Calculated properties

Compound  Case  Theory  Remark  log10 of the reaction rate per free site in s⁻¹ from the gas phase at 1 Torr and 25 °C  log10 of the reaction rate per free site in s⁻¹ from the gas phase at 1 Torr and 250 °C  log10 of the reaction rate per free site in s⁻¹ from the gas phase at 1 Torr and 600 °C  log10 of the rate constant in s⁻¹ for reaction from the adsorbed state at 25 °C  log10 of the rate constant in s⁻¹ for reaction from the adsorbed state at 250 °C  log10 of the rate constant in s⁻¹ for reaction from the adsorbed state at 600 °C
F/Si(110) at a coverage of one F on every top-layer Si atom  etch step (*Si)(*SiF)2SiF + H2O(g) → (*Si)(*SiF)SiF(OH) + *SiHF (H2O breaking the Si-Si chain bond), in-plane cell area of 1.25 nm²  transition-state theory on HSE06-D3(BJ)//r2SCAN+rVV10 with a ωB97M-V cluster correction  r2SCAN+rVV10 missed its lab check on barriers  -43.0  -23.5  -12.9  -38.8  -17.0  -5.4